Ag$_{2}$LiPSe$_{4}$ in I$\bar{4}$2m by r²SCAN+D4 => E$_{form}$ -0.37 eV/atom
F$_{6}$TaTl in Fm$\bar{3}$m by SevenNet-l3i5 (machine-learned potential) => E$_{form}$ -3.03 eV/atom
CaPb$_{2}$Te$_{3}$ in P$\bar{3}$m1 by HSE06 => E$_{form}$ -0.91 eV/atom
N$_{7}$Nb$_{5}$Ta$_{2}$ in P$\bar{6}$m2 by SG4 => E$_{form}$ -1.30 eV/atom
Al$_{5}$P$_{4}$Sb in Imm2 by LDA (remark: doubtful: it includes the strain energy of another functional's geometry) => E$_{form}$ -0.49 eV/atom
C$_{4}$MoTi$_{3}$ in C2/m by PET-OMat-S (machine-learned potential) => E$_{form}$ -0.71 eV/atom
Mo$_{2}$NiRh in I4/mmm by PBEsol => E$_{form}$ -0.09 eV/atom
Ag$_{4}$MgNi$_{4}$ in I4/mmm by PBEsol => E$_{form}$ 0.09 eV/atom
CuHfP$_{2}$ in P4/nmm by SevenNet-l3i5 (machine-learned potential) => E$_{form}$ -0.73 eV/atom
BiSb$_{3}$Sc$_{6}$Te$_{2}$ in C2 by PBEsol => E$_{form}$ -1.03 eV/atom
Rh5Al in P4/mmm by r²SCAN+SOC (remark: doubtful: it includes the strain energy of another functional's geometry) => E$_{form}$ -0.31 eV/atom
Al$_{4}$InLiS$_{4}$Se$_{4}$ in P$\bar{4}$2m by SCAN+rVV10 (remark: doubtful: it includes the strain energy of another functional's geometry) => E$_{form}$ -1.12 eV/atom
Al$_{10}$As$_{8}$BiP in P$\bar{4}$ by HSE06 => E$_{form}$ -0.57 eV/atom
Ni10HgAu in C2/m by SevenNet-0 (machine-learned potential) => E$_{form}$ 0.11 eV/atom
VTeSe4 in C2/m, sheet, 1 layer by LDA (remark: doubtful: it includes the strain energy of another functional's geometry) => E$_{form}$ -0.18 eV/atom
Co$_{3}$Ge$_{8}$Ni in C2 by r2SCAN => E$_{form}$ -0.07 eV/atom